Computed values

Crystal & Symmetry & System & Method & Computed band-gap energy [eV] \\
\hline
cubic VNbKCsN$_4$ & F$\bar{4}$3m, No. 216 & superlattice with a 1 + 1 repeat & DFT-HSE06 & 1.90 \\